Task: estimate the GGA-PBE result for the (100) surface of C1 N1 Ti4 (Cmmm) (thickness t = 10.6 Å).
Answer: density of states within about 0.2 eV of the Fermi level 0.893 states/eV per atom

Task: estimate the GGA-PBEsol result for the (100) surface of VO2(R) (thickness t = 11.3 Å).
Answer: surface energy 0.70 J/m²